At the DFT-HSE06 level, Sn<sub>4</sub>GeTe<sub>5</sub>(100) surface (I4, no. 79) (19.7 Å thick) shows a calculated band gap of 0.94 eV.